Q: What does hybrid DFT (HSE06) give for a barium dopant on a gallium site in GaN (gallium mononitride) (remark: the host's gap may be too narrow; not checked against measurements)?
A: The donor level (+/0) above E<sub>v</sub> is 0.48 eV, the donor level (+/0) below E<sub>c</sub> is 2.73 eV, the acceptor level (0/-) above E<sub>v</sub> is 1.02 eV and the acceptor level (0/-) below E<sub>c</sub> is 2.20 eV.

Q: What does DFT (r2SCAN) give for an O atom (neighbours Ga at 1.87 Å (which has 4 O), Zn at 2.02 Å (4 O), In at 2.24 Å (6 O), In at 2.50 Å (5 O); 3.08 Å from the defect) at interstitial H (charge -1; as H on metal; nearest metals Zn at 1.8 Å, In at 1.9 Å, Ga at 2.6 Å, Zn at 2.7 Å and Ga at 3.4 Å) in InGaZnO<sub>4</sub> (amorphous, low density, 5.53 g/cm³) (remark: such values missed their lab check; a learned potential made the glass; usually not the lowest form at this charge)?
A: The C_Q(¹⁷O) is 3.27 MHz and the EFG tensor asymmetry is 0.24.

Task: estimate the one-shot HSE06 on r2SCAN+rVV10 orbitals and geometries result for a free-standing (110) film of 8 cation layers cut from polar orthorhombic (Pca21) HfO2 (polar axis c, with 4 H2O taken up on each face per 36 Å² cell) (remark: not checked against measurements; some molecules are loosely bound and turn easily; sensitive to the arrangement of H; the k-mesh can miss a band edge).
Answer: ionisation energy I (mean of top and bottom faces) 7.55 eV, electron affinity averaged over both surfaces 1.22 eV and theoretical band gap E<sub>g</sub> (counting any surface states) 6.33 eV

Q: What does r2SCAN molecular dynamics give for the recoil ejection of SiF2 from the surface of α-quartz SiO2(0001) with 9.7 geminal silanols per nm², then modified (OH replaced by F: 6.3 per nm²) (kick along the outward normal to the group SiF2 as a whole, which has 2 Si-O bonds to the surface and whose Si lies 1.28 Å below the highest atom, 1.44 nm² cell at 0 K, one trajectory after a recoil of 17.77 eV) (remark: may be off, as the trajectory didn't conserve energy well)?
A: The magnetization integrated over the atomic spheres of the SiF<sub>2</sub> at 278.23 fs is 0.00 μ_B and the magnetization integrated over the atomic spheres of the SiF<sub>2</sub> at 344.23 fs is 0.00 μ_B.

Task: estimate the r2SCAN on r2SCAN+rVV10 geometries result for the adsorbed product of the step C5H5* → C5H4* + H* (earlier: Cp is adsorbed alone) on bare Mo(110) (coverage 0.89 per nm²) (remark: the product may have lower forms).
Answer: surface work function in the presence of the adsorbate 4.09 eV

Q: What does PBE0-D3(BJ)/SMD//B3LYP-D4 give for Si(CH<sub>2</sub>SiH<sub>3</sub>)(OH)<sub>2</sub>–NHSiH<sub>3</sub> + H<sub>3</sub>O⁺(aq) (Si–N acid hydrolysis, SiCN cluster model) (3 extra explicit H2O, [etchant] = 1 M, associative pathway) (remark: this method missed its lab check; ωB97M-V's Si-N barriers are far below those from measured etch rates)?
A: The Gibbs free energy barrier at 25 °C (largest rise from the reactants or any preceding minimum) is 42.9 kJ mol⁻¹ and the decadic logarithm of the Eyring–Polanyi rate per bond in s⁻¹ at 25 °C with etchant at 1 mol dm⁻³ is 5.3.

Task: estimate the r2SCAN+rVV10 result for Ga-for-Ge substitution in suspended single-layer GeSe with puckered (phosphorene-like) structure (remark: such values missed their lab check).
Answer: donor level (+/0) above E<sub>v</sub> 0.24 eV, donor level (+/0) below E<sub>c</sub> 1.37 eV, (+1/0) charge transition level relative to the vacuum level -4.75 eV, acceptor level (0/-) above E<sub>v</sub> 0.88 eV, acceptor level (0/-) below E<sub>c</sub> 0.73 eV and (0/-1) charge transition level relative to the vacuum level -4.11 eV

Q: What does r2SCAN on HSE06 geometries give for Al on Si's site next to Pt on Si's site in diamond cubic Si (Fd-3m) (charge 0, spin 1/2, about C1 symmetry, nucleus: Si with 4 Si at 2.34 to 2.35 Å, 6.12 Å from the atom with the most spin, mean of 2 alike) (remark: the isotropic part lacks core polarization)?
A: The ²⁹Si isotropic hyperfine coupling constant is -24.3 MHz and the anisotropic ²⁹Si hyperfine constant b (A∥ = a + 2b) is -4.73 MHz.

Task: estimate the rev-vdW-DF2 result for CCHCO* → CHC* + CO* on CH<sub>3</sub>C-precovered Ir(111) (4.8 CH<sub>3</sub>C/nm²) (simulation cell of 1.03 nm² in the surface plane).
Answer: transition-state C–C bond length for the bond being broken 2.16 Å, transition-state imaginary-mode wavenumber with immobile slab atoms, sign dropped 537 cm-1, net Bader charge of the adsorbate at the transition state -0.64 e and ZPVE correction to the forward barrier height -0.10 eV

Q: What does r2SCAN+rVV10 give for the etch step *RuO3 + *Cl → RuO3Cl(g) (the Ru is an adatom, and takes Cl from the terrace) on Ru(0001) whose terrace holds 1.0 Cl atoms per nm² (lateral cell area of 1.01 nm²) (remark: a structure isn't fully relaxed)?
A: The ΔZPE‡ is -0.05 eV.

Q: What does optB88-vdW//rev-vdW-DF2 give for Al(C2H5)2(dmap) adsorbed on Al/Ni-terminated NiAl(110) (dmap: 1-dimethylamino-2-propoxide) (remark: the same calculation in rev-vdW-DF2 missed its lab check on binding energies)?
A: The ΔG<sub>ads</sub> (harmonic approximation, 200 °C, 10 Pa) is -0.35 eV, the ΔG<sub>ads</sub> (harmonic approximation, 300 °C, 10 Pa) is -0.05 eV and the ΔG<sub>ads</sub> (harmonic approximation, 400 °C, 10 Pa) is 0.25 eV.

Task: estimate the ωB97M-V//ωB97X-D3(BJ) result for gaseous Ge(SiMe3)Cl3 (name: trichloro(trimethylsilyl)germane).
Answer: VIE 9.90 eV

Q: What does optB88-vdW//rev-vdW-DF2 give for the reaction Al(CH3)* → Al* + CH3* on Al-terminated Al3Ti(110) (remark: this method puts whole depositions too far uphill)?
A: The energy change of the surface reaction, each species adsorbed on its own is 0.51 eV.

Q: What does r2SCAN+rVV10 give for Gd-doped monoclinic HfO<sub>2</sub> (P21/c) with Gd on 6.25% of cation sites and charge-compensating vacancies on 1.56% of O sites (in-plane cell vectors of the polar phase's (001) plane scaled by 0% biaxial strain, own orientation of lowest energy, one special quasi-random Hf<sub>30</sub>Gd<sub>2</sub>O<sub>63</sub> cell)?
A: The effective coordination number around Gd is 6.8, the average length of bonds to Gd is 2.287 Å, the effective coordination number around Hf is 6.6, the average length of bonds to Hf is 2.121 Å, the effective coordination number around O is 3.4 and the average length of bonds to O is 2.128 Å.

Q: What does PBE0-D3(BJ)/SMD//B3LYP-D4 give for Si–N bond cleavage in Si(CH<sub>2</sub>SiH<sub>3</sub>)(OH)<sub>2</sub>-NHSiH<sub>3</sub> (a cluster model of SiCN) by HF together with H<sub>3</sub>O⁺ in aqueous solution (associative route in 1 M pre-associated etchant with 3 extra explicit solvent waters) (remark: this method missed its lab check)?
A: The Gibbs free energy of the reactant complex relative to the separated reactants at 25 °C is 12.7 kJ mol⁻¹, the ΔG‡(TS1) vs. separated reactants (Si–F formation, 25 °C) is 28.0 kJ mol⁻¹, the ΔG(INT) vs. separated reactants (adduct, 25 °C) is -6.9 kJ mol⁻¹, the relative free energy of TS2 at 25 °C (Si-N cleavage, separated reactants taken as zero) is 0.2 kJ mol⁻¹ and the ΔG of the product complex vs. separated reactants (25 °C) is -68.1 kJ mol⁻¹.

Task: estimate the r2SCAN+rVV10 result for tetragonal P42/nmc ZrO<sub>2</sub> with La and V substituting 6.25% and 6.25% of the cations, respectively (fully relaxed Zr<sub>28</sub>La<sub>2</sub>V<sub>2</sub>O<sub>64</sub> supercell, one special quasi-random structure) (remark: not checked against measurements).
Answer: smallest pseudocubic lattice constant 5.112 Å, b<sub>pc</sub> (a<sub>pc</sub> ≤ b<sub>pc</sub> ≤ c<sub>pc</sub>) 5.145 Å and longest pseudocubic axis 5.222 Å

Q: What does DD-PBE0 give for the N_O defect in a-In-Ga-Zn-O with a cation ratio of In:Ga:Zn = 1:2:1 (O site with O–Ga bonds of 1.88, 1.93 and 1.98 Å before defect formation, ε<sub>F</sub> at the CBM, μ = ½E(N<sub>2</sub>) and ½E(O<sub>2</sub>)) (remark: a learned potential made the glass; not checked against measurements, and a related check on crystals missed; one site in one model; includes a lasting rearrangement of the glass)?
A: The formation energy of the defect in the -1 charge state is 3.03 eV.

Q: What does DFT (r2SCAN) give for one argon atom captured by a single vacancy in Cu (copper) (Fm-3m) (nearest neighbors of Ar: 12 Cu)?
A: The QTAIM atomic charge q(Ar) is -0.15 e and the Ar Bader volume is 14.5 Å3.

Task: estimate the harmonic transition-state theory on optB88-vdW//rev-vdW-DF2 result for fluorine transfer from adsorbed SiF2I2 to the Si-terminated (10-11) surface of hexagonal MoSi2 to form adsorbed SiFI2 (remark: the same calculation in rev-vdW-DF2 missed its lab check on barriers; an adsorbate has partly split).
Answer: log10 k<sub>b</sub> (s⁻¹ per site, unit coverages) at 300 °C -0.3

Q: What does HSE06 + transition-state theory with a kT/h prefactor give for an O vacancy near the interface of amorphous SiO2 on amorphous InGaZnO4 (5.9 Å into the amorphous SiO2 from interface 2, total charge 0, reaction: Si-Si + H2 → Si-H + H-Si) (remark: one path at one site in one model; may include a change elsewhere in the stack; not checked against measurements)?
A: The log10 of the ZPE-corrected forward rate constant in s⁻¹ at 125 °C is -20.1, the log10 of the ZPE-corrected forward rate constant in s⁻¹ at 400 °C is -6.4, the log10(k<sub>rev</sub>/s⁻¹) with zero-point energy correction at 125 °C is -11.7 and the log10(k<sub>rev</sub>/s⁻¹) with zero-point energy correction at 400 °C is -1.4.

Task: estimate the PBE0-D3(BJ)/SMD//B3LYP-D4 with no outer waters result for the aqueous conversion of [ZrCl3(H2O)4]⁺ (pentagonal bipyramidal, singlet) to [ZrCl3(H2O)3]⁺ (octahedral, singlet) (balanced by liquid water) (remark: not checked against measurements).
Answer: ΔG° at 25 °C -0.2 kJ mol⁻¹

Task: estimate the hybrid DFT (HSE06) result for a carbon interstitial in m-zirconium(IV) oxide (q = +1, S = 1/2, approximately C1 symmetry) (remark: this charge is never the stable one).
Answer: net unpaired spin on all carbon atoms combined 0.57 electrons, net unpaired spin on all oxygen atoms combined 0.29 electrons and net unpaired spin on all zirconium atoms combined 0.14 electrons

Q: What does r2SCAN+rVV10 give for the etch step (*NH)2(*O)Si(OH) + HF(g) → (*NH)2SiF(OH) + *OH (HF breaking the Si-O back bond, with a neighbouring group of the surface as the proton's relay) on a-Si<sub>2</sub>N<sub>2</sub>O slab carrying 1.7 NH<sub>2</sub>, 3.4 OH and 3.4 NH per nm² of surface (at the Si atom initially bonded to two O (1.62, 1.66 Å) and two N (1.70, 1.73 Å), 1.66 Å bond cleaved, 1.18 nm² surface cell) (remark: one patch of a glass that a learned potential made; one site of one small amorphous model; the surface is metastable, as it has a lower form)?
A: The HOMO level of the slab before the etch step (E<sub>vac</sub> = 0) is -5.58 eV and the lowest unoccupied level of the slab relative to the vacuum level before reaction is -1.14 eV.

Task: estimate the PBEsol ΔSCF on r2SCAN+rVV10 geometries result for an F atom (bonded to Mo, and to Al of the surface; one of 2 alike) of intact adsorbed MoF6 on clean (0001)-oriented α-Al<sub>2</sub>O<sub>3</sub> surface (areal coverage of 0.73 per square nanometer) (remark: its lab check passed, but had no case like this; partly dissociated, with a bond stretched by over 18%; at best metastable, as a reacted form is lower; a bond of the surface opens).
Answer: BE(F 1s) relative to E<sub>vac</sub> of the surface prior to adsorption (single-line experimental calibration) 690.95 eV